DFT results

| Formula | Space group | System | expt. | Theory | Remark | Result |
|---|---|---|---|---|---|---|
| hcp Ni | - | uniaxial strain ε = +1.5% along [0001] | unstrained Ni (fcc, Fm-3m): ordered moment = 0.6 μB (for Ni, 0 K, neutron diffraction) | r²SCAN-L | - | density of states within about 0.2 eV of the Fermi energy 1.726 states/eV per atom; average vF 2.432 10⁵ m/s; spin polarization near the Fermi level -81.25 %; largest local magnetic moment (spin contribution) 0.671 μB; E_strain 2.799 meV per atom; uniaxial normal stress (compression negative) 4.262 GPa |
| ordered Hf0.25Ti0.75Si | Pmmm | uniaxial strain ε = -2% along [100] | - | vdW-DF-cx | - | density of states within about 0.2 eV of the Fermi energy 0.579 states/eV per atom |
| hexagonal Pt2Si | - | +6.75% [1-100]/[0001] shear strain | - | GGA-PBEsol | - | density of states within about 0.2 eV of the Fermi energy 0.204 states/eV per atom; E_strain 20.36 meV per atom; stress in shear 6.607 GPa |
| Ag8Zr | I4/mmm | - | - | HSE06 | - | density of states within about 0.2 eV of the Fermi energy 0.509 states/eV per atom |
| 1T-MoS2 | - | at 2 gigapascals | - | r²SCAN | - | density of states within about 0.2 eV of the Fermi energy 0.412 states/eV per atom; average vF 4.055 10⁵ m/s |
| LuIrAl | P-62m | - | - | r²SCAN | - | density of states within about 0.2 eV of the Fermi energy 0.559 states/eV per atom |
| B2 PdAl | Pm-3m | uniaxial strain ε = -1% along [111] | - | HSE06 | - | density of states within about 0.2 eV of the Fermi energy 0.257 states/eV per atom; average vF 12.73 10⁵ m/s; E_strain 0.826 meV per atom; uniaxial normal stress (compression negative) -1.805 GPa |
| FeRhAu | P4/nmm | - | - | GGA-PBEsol | - | density of states within about 0.2 eV of the Fermi energy 1.033 states/eV per atom; spin polarization near the Fermi level -11.43 %; largest local magnetic moment (spin contribution) 2.744 μB; magnetocrystalline anisotropy energy E_MCA (positive favors an easy axis) 0.147 meV per atom; magneto-crystalline anisotropy energy (MAE) per volume (positive values favour an easy axis) 1.668 MJ/m³; orbital contribution to the magnetic moment of the most magnetic element 0.053 μB |
| Ru2TiNiAl4 | P4mm | - | - | mTASK | - | density of states within about 0.2 eV of the Fermi energy 0.474 states/eV per atom |
| CrCu3 | Pmmn | biaxially strained by +2% in the (001) plane | - | r²SCAN | - | density of states within about 0.2 eV of the Fermi energy 0.431 states/eV per atom; largest local magnetic moment (spin contribution) 3.637 μB |
| SrPd2SnP | I4mm | - | - | LDA | - | density of states within about 0.2 eV of the Fermi energy 0.452 states/eV per atom |
| Sc2Ni4AlSi3 | P-4m2 | +3.38% shear strain between [110] and [001] | - | vdW-DF-C09 | - | density of states within about 0.2 eV of the Fermi energy 0.573 states/eV per atom |
| Hf4Ga2GeC | P-3m1 | - | - | GGA-PBEsol | - | density of states within about 0.2 eV of the Fermi energy 0.605 states/eV per atom |
| Cr4PtPdNi2 | Cmmm | at 10 gigapascals | - | vdW-DF-cx | - | density of states within about 0.2 eV of the Fermi energy 1.157 states/eV per atom |
| Mo2WRu4Co | C2/m | at 10 gigapascals | - | rSCAN | - | density of states within about 0.2 eV of the Fermi energy 0.795 states/eV per atom |
| Cu2NiSn | P4/mmm | uniaxial strain ε = -1.5% along [110] | - | r²SCAN+rVV10 | - | density of states within about 0.2 eV of the Fermi energy 0.404 states/eV per atom; average vF 7.627 10⁵ m/s; E_strain 1.721 meV per atom; uniaxial normal stress (compression negative) -2.980 GPa |
| Sn3S4Te2 | P-3m1 | on the lattice of Ti3S4Te2 | - | optB88-vdW | - | density of states within about 0.2 eV of the Fermi energy 0.401 states/eV per atom |
| BaGdS2 | R-3m | biaxially strained by -1.2% in the (0001) plane | - | GGA-PBEsol | - | density of states within about 0.2 eV of the Fermi energy 0.728 states/eV per atom; average vF 3.088 10⁵ m/s; spin polarization near the Fermi level -55.87 %; largest local magnetic moment (spin contribution) 6.719 μB; E_strain 2.277 meV per atom; mean in-plane normal stress in the tension-positive convention -1.167 GPa |
| TiWRu2Si4 | P2/m | same cell size and shape as TiWNi2Si4 | - | mBEEF | - | density of states within about 0.2 eV of the Fermi energy 0.592 states/eV per atom |
| TaCoPtAl | F-43m | - | - | SCAN | - | density of states within about 0.2 eV of the Fermi energy 0.557 states/eV per atom; average vF 3.904 10⁵ m/s; spin polarization near the Fermi level -26.29 %; largest local magnetic moment (spin contribution) 1.727 μB |
| Ir3Au5 | P4/mmm | - | - | WC | - | density of states within about 0.2 eV of the Fermi energy 1.276 states/eV per atom |
| LaCuAl | P-6m2 | - | - | rev-vdW-DF2 | - | density of states within about 0.2 eV of the Fermi energy 1.052 states/eV per atom; average vF 2.858 10⁵ m/s |
| PbHg4SSe4 | R3m | - | - | GGA-PBEsol | - | density of states within about 0.2 eV of the Fermi energy 0.333 states/eV per atom |
| Pd2BiTe | P-6m2 | -1.2% uniaxial strain along [1-100] | - | LDA | - | density of states within about 0.2 eV of the Fermi energy 0.515 states/eV per atom; average vF 5.893 10⁵ m/s |
| Ti4NbCu3 | P4/mmm | - | - | PBEsol+SOC | - | density of states within about 0.2 eV of the Fermi energy 1.191 states/eV per atom; largest local magnetic moment (spin contribution) 0.666 μB; largest single-atom μ_orb (magnitude) 0.005 μB |
| LaMgGa4 | P6/mmm | - | - | r²SCAN | doubtful | density of states within about 0.2 eV of the Fermi energy 0.369 states/eV per atom |
| Co2Pb5 | R-3m | same cell size and shape as Pt2Pb5 | - | r²SCAN | - | density of states within about 0.2 eV of the Fermi energy 0.760 states/eV per atom; C11 54.18 GPa; C12 22.49 GPa; C13 31.37 GPa; C33 23.54 GPa; C44 25.16 GPa |
| Sr4AuHg3 | Pmm2 | - | - | r²SCAN+rVV10 | - | density of states within about 0.2 eV of the Fermi energy 0.800 states/eV per atom |
| SbTeSe3 | P21/m | - | - | HSE06 | - | density of states within about 0.2 eV of the Fermi energy 0.337 states/eV per atom |
| VBiO3 | Pm-3m | same cell size and shape as AlBiO3 | - | AM05 | - | density of states within about 0.2 eV of the Fermi energy 0.486 states/eV per atom; largest local magnetic moment (spin contribution) 0.000 μB |
| Ca3ZnO | Pm-3m | +2% biaxial strain in the (110) plane, other dimensions held | - | HSE06 | - | density of states within about 0.2 eV of the Fermi energy 0.438 states/eV per atom; E_strain 6.030 meV per atom; mean in-plane normal stress in the tension-positive convention 2.105 GPa |
| Au2SnSb | P-6m2 | - | - | OFR2 | - | density of states within about 0.2 eV of the Fermi energy 0.420 states/eV per atom |